DFT results

ScCu2Si2 (I4/mmm), (111) top surface, current in that plane and perpendicular to [1-10], single crystal with fully diffuse surfaces by r²SCAN + a Boltzmann size-effect model (remark: not checked against measurements; its bulk resistivity comes from a calculation that missed its lab check) → square-wire resistivity at 295 K (5 nm wide) 46.2 μΩ cm, square-wire resistivity at 295 K (10 nm wide) 28.5 μΩ cm, square-wire resistivity at 295 K (20 nm wide) 19.3 μΩ cm
fcc aluminum, (001) top surface, current in that plane and perpendicular to [110], single crystal with fully diffuse surfaces by r²SCAN + a Boltzmann size-effect model (remark: not checked against measurements) → square-wire resistivity at 295 K (5 nm wide) 13.1 μΩ cm, square-wire resistivity at 295 K (10 nm wide) 7.58 μΩ cm, square-wire resistivity at 295 K (20 nm wide) 4.80 μΩ cm
Al₃Os₂ (I4/mmm, no. 139), (001) top surface, current along [100], single crystal with fully diffuse surfaces by r²SCAN + a Boltzmann size-effect model (remark: not checked against measurements; its bulk resistivity comes from a calculation that missed its lab check) → square-wire resistivity at 295 K (5 nm wide) 22.1 μΩ cm, square-wire resistivity at 295 K (10 nm wide) 16.2 μΩ cm, square-wire resistivity at 295 K (20 nm wide) 13.0 μΩ cm
Ir₃V (Pm3̄m, no. 221), (001) top surface, current along [100], single crystal with fully diffuse surfaces by r²SCAN + a Boltzmann size-effect model (remark: not checked against measurements; its bulk resistivity comes from a calculation that missed its lab check) → square-wire resistivity at 295 K (5 nm wide) 33.7 μΩ cm, square-wire resistivity at 295 K (10 nm wide) 22.1 μΩ cm, square-wire resistivity at 295 K (20 nm wide) 16.3 μΩ cm
niobium monosulfide (P6̄m2, no. 187), (10-10) top surface, current along [-12-10], single crystal with fully diffuse surfaces by r²SCAN + a Boltzmann size-effect model (remark: not checked against measurements; its bulk resistivity comes from a calculation that missed its lab check) → square-wire resistivity at 295 K (5 nm wide) 43.3 μΩ cm, square-wire resistivity at 295 K (10 nm wide) 32.8 μΩ cm, square-wire resistivity at 295 K (20 nm wide) 27.7 μΩ cm
B2 RhAl (Pm-3m), (110) top surface, current along [001], single crystal with fully diffuse surfaces by r²SCAN + a Boltzmann size-effect model (remark: not checked against measurements; its bulk resistivity comes from a calculation that missed its lab check) → square-wire resistivity at 295 K (5 nm wide) 53.8 μΩ cm, square-wire resistivity at 295 K (10 nm wide) 29.4 μΩ cm, square-wire resistivity at 295 K (20 nm wide) 17.0 μΩ cm
Ag (Fm-3m), averaged over orientations, single crystal with fully diffuse surfaces by PBEsol + a Boltzmann size-effect model (remark: not checked against measurements) → square-wire resistivity at 295 K (5 nm wide) 18.0 μΩ cm, square-wire resistivity at 295 K (10 nm wide) 9.83 μΩ cm, square-wire resistivity at 295 K (20 nm wide) 5.71 μΩ cm, square-wire resistivity at 295 K (50 nm wide) 3.20 μΩ cm
Al₃Ru₂ (I4/mmm, no. 139), (001) top surface, current along [100], single crystal with fully diffuse surfaces by r²SCAN + a Boltzmann size-effect model (remark: not checked against measurements; its bulk resistivity comes from a calculation that missed its lab check) → square-wire resistivity at 295 K (5 nm wide) 20.6 μΩ cm, square-wire resistivity at 295 K (10 nm wide) 13.6 μΩ cm, square-wire resistivity at 295 K (20 nm wide) 9.91 μΩ cm
damiaoite (In₂Pt), (110) top surface, current in that plane and perpendicular to [1-10], single crystal with fully diffuse surfaces by r²SCAN + a Boltzmann size-effect model (remark: not checked against measurements; its bulk resistivity comes from a calculation that missed its lab check) → square-wire resistivity at 295 K (5 nm wide) 23.8 μΩ cm, square-wire resistivity at 295 K (10 nm wide) 15.0 μΩ cm, square-wire resistivity at 295 K (20 nm wide) 10.4 μΩ cm
Rh (Fm-3m), averaged over orientations, single crystal with fully diffuse surfaces by r²SCAN + a Boltzmann size-effect model (remark: not checked against measurements) → square-wire resistivity at 295 K (5 nm wide) 10.8 μΩ cm, square-wire resistivity at 295 K (10 nm wide) 7.57 μΩ cm, square-wire resistivity at 295 K (20 nm wide) 5.96 μΩ cm, square-wire resistivity at 295 K (50 nm wide) 5.05 μΩ cm
Au₂Si₂Y (I4/mmm, no. 139), (101) top surface, current along [010], single crystal with fully diffuse surfaces by r²SCAN + a Boltzmann size-effect model (remark: not checked against measurements; its bulk resistivity comes from a calculation that missed its lab check) → square-wire resistivity at 295 K (5 nm wide) 53.6 μΩ cm, square-wire resistivity at 295 K (10 nm wide) 35.7 μΩ cm, square-wire resistivity at 295 K (20 nm wide) 26.7 μΩ cm
YPd (Cmcm), averaged over orientations, single crystal with fully diffuse surfaces by PBEsol + a Boltzmann size-effect model (remark: not checked against measurements; its bulk resistivity comes from a calculation that missed its lab check) → square-wire resistivity at 295 K (5 nm wide) 45.9 μΩ cm, square-wire resistivity at 295 K (10 nm wide) 30.7 μΩ cm, square-wire resistivity at 295 K (20 nm wide) 23.1 μΩ cm, square-wire resistivity at 295 K (50 nm wide) 18.8 μΩ cm
hafnium lead carbide MAX phase, averaged over orientations, single crystal with fully diffuse surfaces by r²SCAN + spin-orbit coupling + a Boltzmann size-effect model (remark: not checked against measurements; its bulk resistivity comes from a calculation that missed its lab check) → square-wire resistivity at 295 K (5 nm wide) 107 μΩ cm, square-wire resistivity at 295 K (10 nm wide) 74.7 μΩ cm, square-wire resistivity at 295 K (20 nm wide) 58.3 μΩ cm, square-wire resistivity at 295 K (50 nm wide) 49.0 μΩ cm
MoPt₂ (Immm, no. 71), (001) top surface, current along [100], single crystal with fully diffuse surfaces by PBEsol + a Boltzmann size-effect model (remark: not checked against measurements; its bulk resistivity comes from a calculation that missed its lab check; the lattice has imaginary phonons at 295 K in one or more functionals) → square-wire resistivity at 295 K (5 nm wide) 15.5 μΩ cm, square-wire resistivity at 295 K (10 nm wide) 11.9 μΩ cm, square-wire resistivity at 295 K (20 nm wide) 10.1 μΩ cm
C54 titanium digermanide, (101) top surface, current along [10-1], single crystal with fully diffuse surfaces, with a the shortest axis and c the longest by r²SCAN + a Boltzmann size-effect model (remark: not checked against measurements; its bulk resistivity comes from a calculation that missed its lab check) → square-wire resistivity at 295 K (5 nm wide) 35.6 μΩ cm, square-wire resistivity at 295 K (10 nm wide) 24.7 μΩ cm, square-wire resistivity at 295 K (20 nm wide) 19.0 μΩ cm
epsilon-dititanium nitride, (111) top surface, current in that plane and perpendicular to [10-1], single crystal with fully diffuse surfaces by r²SCAN + a Boltzmann size-effect model (remark: not checked against measurements; its bulk resistivity comes from a calculation that missed its lab check) → square-wire resistivity at 295 K (5 nm wide) 73.4 μΩ cm, square-wire resistivity at 295 K (10 nm wide) 52.7 μΩ cm, square-wire resistivity at 295 K (20 nm wide) 42.6 μΩ cm
tungsten aluminum boride MAB phase, averaged over orientations, single crystal with fully diffuse surfaces by r²SCAN + a Boltzmann size-effect model (remark: not checked against measurements; its bulk resistivity comes from a calculation that missed its lab check) → square-wire resistivity at 295 K (5 nm wide) 97.7 μΩ cm, square-wire resistivity at 295 K (10 nm wide) 63.6 μΩ cm, square-wire resistivity at 295 K (20 nm wide) 46.2 μΩ cm, square-wire resistivity at 295 K (50 nm wide) 35.9 μΩ cm
D022 NbPd₃ (I4/mmm, no. 139), (111) top surface, current along [1-10], single crystal with fully diffuse surfaces by r²SCAN + a Boltzmann size-effect model (remark: not checked against measurements; its bulk resistivity comes from a calculation that missed its lab check) → square-wire resistivity at 295 K (5 nm wide) 37.2 μΩ cm, square-wire resistivity at 295 K (10 nm wide) 24.1 μΩ cm, square-wire resistivity at 295 K (20 nm wide) 17.5 μΩ cm
Ag₅Ba (P6/mmm, no. 191), averaged over orientations, single crystal with fully diffuse surfaces by PBEsol + a Boltzmann size-effect model (remark: not checked against measurements; its bulk resistivity comes from a calculation that missed its lab check) → square-wire resistivity at 295 K (5 nm wide) 65.8 μΩ cm, square-wire resistivity at 295 K (10 nm wide) 47.1 μΩ cm, square-wire resistivity at 295 K (20 nm wide) 37.6 μΩ cm, square-wire resistivity at 295 K (50 nm wide) 32.0 μΩ cm
D011 Al₃Ni, (110) top surface, current in that plane and perpendicular to [001], single crystal with fully diffuse surfaces by r²SCAN + a Boltzmann size-effect model (remark: not checked against measurements; its bulk resistivity comes from a calculation that missed its lab check) → square-wire resistivity at 295 K (5 nm wide) 46.0 μΩ cm, square-wire resistivity at 295 K (10 nm wide) 29.4 μΩ cm, square-wire resistivity at 295 K (20 nm wide) 21.0 μΩ cm
purple gold (AuAl₂), (110) top surface, current in that plane and perpendicular to [1-10], single crystal with fully diffuse surfaces by r²SCAN + a Boltzmann size-effect model (remark: not checked against measurements; its bulk resistivity comes from a calculation that missed its lab check) → square-wire resistivity at 295 K (5 nm wide) 23.3 μΩ cm, square-wire resistivity at 295 K (10 nm wide) 15.2 μΩ cm, square-wire resistivity at 295 K (20 nm wide) 10.7 μΩ cm
Heusler AlNbRu₂, averaged over orientations, single crystal with fully diffuse surfaces by r²SCAN + a Boltzmann size-effect model (remark: not checked against measurements; its bulk resistivity comes from a calculation that missed its lab check; it has a gap in HSE06, so may be no metal) → square-wire resistivity at 295 K (5 nm wide) 495 μΩ cm, square-wire resistivity at 295 K (10 nm wide) 275 μΩ cm, square-wire resistivity at 295 K (20 nm wide) 163 μΩ cm, square-wire resistivity at 295 K (50 nm wide) 93.5 μΩ cm
MgRu₂Sc₃ (P4/mmm, no. 123), (110) top surface, current in that plane and perpendicular to [1-10], single crystal with fully diffuse surfaces by r²SCAN + a Boltzmann size-effect model (remark: not checked against measurements; its bulk resistivity comes from a calculation that missed its lab check) → square-wire resistivity at 295 K (5 nm wide) 19.9 μΩ cm, square-wire resistivity at 295 K (10 nm wide) 15.4 μΩ cm, square-wire resistivity at 295 K (20 nm wide) 12.9 μΩ cm
nickel monosilicide (Pmmn, no. 59), (001) top surface, current in that plane and perpendicular to [100], single crystal with fully diffuse surfaces, with the a axis shorter than b by r²SCAN + a Boltzmann size-effect model (remark: not checked against measurements; its bulk resistivity comes from a calculation that missed its lab check) → square-wire resistivity at 295 K (5 nm wide) 41.5 μΩ cm, square-wire resistivity at 295 K (10 nm wide) 25.9 μΩ cm, square-wire resistivity at 295 K (20 nm wide) 17.9 μΩ cm
L12 Pt3Ag (Pm-3m), (001) top surface, current along [100], single crystal with fully diffuse surfaces by r²SCAN + a Boltzmann size-effect model (remark: not checked against measurements; its bulk resistivity comes from a calculation that missed its lab check) → square-wire resistivity at 295 K (5 nm wide) 26.3 μΩ cm, square-wire resistivity at 295 K (10 nm wide) 18.0 μΩ cm, square-wire resistivity at 295 K (20 nm wide) 13.5 μΩ cm
Al5W (P6322), (0001) top surface, current in that plane and perpendicular to [11-20], single crystal with fully diffuse surfaces by r²SCAN + a Boltzmann size-effect model (remark: not checked against measurements; its bulk resistivity comes from a calculation that missed its lab check) → square-wire resistivity at 295 K (5 nm wide) 58.4 μΩ cm, square-wire resistivity at 295 K (10 nm wide) 33.9 μΩ cm, square-wire resistivity at 295 K (20 nm wide) 21.5 μΩ cm
hexagonal palladium silicide, (10-11) top surface, current in that plane and perpendicular to [-12-10], single crystal with fully diffuse surfaces by r²SCAN + a Boltzmann size-effect model (remark: not checked against measurements; its bulk resistivity comes from a calculation that missed its lab check; the phonons aren't converged) → square-wire resistivity at 295 K (5 nm wide) 61.0 μΩ cm, square-wire resistivity at 295 K (10 nm wide) 41.4 μΩ cm, square-wire resistivity at 295 K (20 nm wide) 31.7 μΩ cm
Al₈Mo₃ (C2/m, no. 12), (001) top surface, current along [010], single crystal with fully diffuse surfaces by r²SCAN + a Boltzmann size-effect model (remark: not checked against measurements; its bulk resistivity comes from a calculation that missed its lab check; it has a gap in HSE06, so may be no metal) → square-wire resistivity at 295 K (5 nm wide) 2140 μΩ cm, square-wire resistivity at 295 K (10 nm wide) 1350 μΩ cm, square-wire resistivity at 295 K (20 nm wide) 907 μΩ cm
niobium (Im3̄m, no. 229), averaged over orientations, single crystal with fully diffuse surfaces by PBEsol + a Boltzmann size-effect model (remark: not checked against measurements) → square-wire resistivity at 295 K (5 nm wide) 23.3 μΩ cm, square-wire resistivity at 295 K (10 nm wide) 19.4 μΩ cm, square-wire resistivity at 295 K (20 nm wide) 17.5 μΩ cm, square-wire resistivity at 295 K (50 nm wide) 16.5 μΩ cm
D022 Ni₃V, (110) top surface, current in that plane and perpendicular to [1-11], single crystal with fully diffuse surfaces by r²SCAN + a Boltzmann size-effect model (remark: not checked against measurements; its bulk resistivity comes from a calculation that missed its lab check) → square-wire resistivity at 295 K (5 nm wide) 39.1 μΩ cm, square-wire resistivity at 295 K (10 nm wide) 26.0 μΩ cm, square-wire resistivity at 295 K (20 nm wide) 19.4 μΩ cm
BiPd (P6₃/mmc, no. 194), (10-10) top surface, current along [-12-10], single crystal with fully diffuse surfaces by r²SCAN + a Boltzmann size-effect model (remark: not checked against measurements; its bulk resistivity comes from a calculation that missed its lab check) → square-wire resistivity at 295 K (5 nm wide) 31.5 μΩ cm, square-wire resistivity at 295 K (10 nm wide) 20.7 μΩ cm, square-wire resistivity at 295 K (20 nm wide) 15.4 μΩ cm
θ-tantalum nitride (P6̄m2, no. 187), averaged over orientations, single crystal with fully diffuse surfaces by RPBE + a Boltzmann size-effect model (remark: not checked against measurements; its bulk resistivity comes from a calculation that missed its lab check) → square-wire resistivity at 295 K (5 nm wide) 474 μΩ cm, square-wire resistivity at 295 K (10 nm wide) 261 μΩ cm, square-wire resistivity at 295 K (20 nm wide) 152 μΩ cm, square-wire resistivity at 295 K (50 nm wide) 83.2 μΩ cm